DFT results

## aqueous [Ni(NH2O)(H2O)5]⁺, octahedral, triplet, ligand bound by 1 amine N; ligand, in any protonation state: hydroxylamine
B3LYP-D4/C-PCM with 12 explicit outer waters results
avg. d(Ni–N_amine): 2.076 Å
average Ni–O_w bond distance: 2.122 Å
n_HB donated to outer-shell waters: 9
number of solute–outer water hydrogen bonds with the solute as acceptor: 6

## [Ni(C2H7NO)2(H2O)2]²⁺ in aqueous solution, octahedral, triplet, ligand bound by 2 alcohol OH and 2 amine N, protonated at coordinated alcohol O ×2; ligand, in any protonation state: ethanolamine
B3LYP-D4/C-PCM with 12 explicit outer waters results
avg. d(Ni–N_amine): 2.091 Å
mean bond length from Ni to the ligand's alcohol OH: 2.145 Å
average Ni–O_w bond distance: 2.101 Å
n_HB donated to outer-shell waters: 7
number of solute–outer water hydrogen bonds with the solute as acceptor: 3